r²SCAN on r²SCAN+rVV10 geometries run on TiN(111) covered by 2/3 ML O + 1/3 ML OH, both on the N sites that continue the bulk lattice, F atom (bonded to B; accepting an H bond from O; one of 3 alike) of intact adsorbed BF3, areal coverage of 1.08 per square nanometer (remark: an idealized termination) finished: ground-state q_Bader(F) = -0.84 e, Bader charge of F with the core hole (hole charge included) = -0.02 e, adsorbate Bader electron gain in the core-hole state (overstates charge transfer) = 0.18
r²SCAN on r²SCAN+rVV10 geometries run on amorphous SiO2 with 4.1 Si-CH3 per nm², F atom (bonded to C of the surface) of reacted ClF3 (split into ClF (with no bond to the surface), CH3F (with CH3 from the slab, with no bond to the surface) and F (on Si)), coverage 0.69 per nm² (remark: one small patch, and a learned potential made the glass; other products may be lower) finished: ground-state q_Bader(F) = -0.68 e, Bader charge of F with the core hole (hole charge included) = 0.06 e, adsorbate Bader electron gain in the core-hole state (overstates charge transfer) = 0.25
r²SCAN on r²SCAN+rVV10 geometries run on pristine tungsten (110) substrate, F atom (bonded to Si, and to W of the surface; F-Si 1.84 Å, F-surface W 2.12 Å; one of 2 alike) of intact adsorbed SiF4, areal coverage of 0.88 per square nanometer (remark: partly dissociated, with a bond stretched by over 18%; at best metastable, as a reacted form is lower) finished: ground-state q_Bader(F) = -0.82 e, Bader charge of F with the core hole (hole charge included) = -0.10 e, adsorbate Bader electron gain in the core-hole state (overstates charge transfer) = 0.50
r²SCAN on r²SCAN+rVV10 geometries run on amorphous Al2O3 surface at a coverage of 7.2 F atoms per nm², surface F atom (bonded to 2 Al; level with the surface's top heavy atom; one of 2 alike) (remark: one small patch, and a learned potential made the glass; the surface is metastable, as it has a lower form) finished: ground-state q_Bader(F) = -0.87 e, Bader charge of F with the core hole (hole charge included) = -0.03 e, CLS_max − CLS_min for F 1s over like atoms (initial state) = 0.47 eV
r²SCAN on r²SCAN+rVV10 geometries run on fluorinated (-111) facet of m-HfO2 (θ_F = 18.3 nm⁻²), surface F atom (bonded to Hf; level with the surface's top heavy atom; one of 3 alike) (remark: the surface is metastable, as it has a lower form) finished: ground-state q_Bader(F) = -0.65 e, Bader charge of F with the core hole (hole charge included) = 0.06 e
r²SCAN on r²SCAN+rVV10 geometries run on pristine RuAl (110) facet, F atom (bonded to Si; one of 2 alike) of intact adsorbed SiF2, areal coverage of 1.00 per square nanometer finished: ground-state q_Bader(F) = -0.86 e, Bader charge of F with the core hole (hole charge included) = -0.08 e, adsorbate Bader electron gain in the core-hole state (overstates charge transfer) = 0.81
r²SCAN on r²SCAN+rVV10 geometries run on bare monoclinic ZrO2(-111), F atom (bonded to C, and to Zr of the surface) of intact adsorbed hexafluoroacetylacetone (enol), coverage 0.75 per nm² (remark: at best metastable, as a reacted form is lower) finished: ground-state q_Bader(F) = -0.68 e, Bader charge of F with the core hole (hole charge included) = 0.02 e, adsorbate Bader electron gain in the core-hole state (overstates charge transfer) = 0.13
r²SCAN on r²SCAN+rVV10 geometries run on bare Rh(111), F atom (bonded to 3 Rh of the surface; one of 2 alike) of reacted XeF2 (split into Xe (on Rh) and 2 × F (on Rh)), coverage 1.01 per nm² (remark: other products may be lower) finished: ground-state q_Bader(F) = -0.65 e, Bader charge of F with the core hole (hole charge included) = -0.05 e, adsorbate Bader electron gain in the core-hole state (overstates charge transfer) = 0.44